According to HSE, BaS3Sr2 in P-3m1 has a calculated direct band gap of 3.62 eV and a bandgap calculated with spin–orbit coupling (SOC) of 3.20 eV.

At the r2SCAN shifted to the HSE06 gap level, NaCuRe2O8 in C2/m shows a static refractive index n(0) of 2.15, an electronic contribution to the dielectric constant of 4.61, a real part of the complex refractive index at 589 nm of 2.51, a Δn(λ → ∞) of 0.448, a birefringence Δn at 589 nm of 0.961 and an E_onset (direct absorption, α = 1/μm) of 2.21 eV.

At the r²SCAN level, MgPdY in P-62m shows an unscreened intraband plasma energy of 3.39 eV, a lowest bare plasma energy over all polarisations of 2.82 eV, a lowest plasmon energy ħω_pl of 11.77 eV, a negative of the ratio of the real to the imaginary part of the permittivity at 633 nm of 0.57, a fraction of incident sunlight absorbed by an opaque specimen of 35 % and a daylight transmittance of a 10 nm film of 35 %.

According to r²SCAN, La2P4Rh3Ti in P-4m2 has a formation enthalpy of -1.27 eV/atom.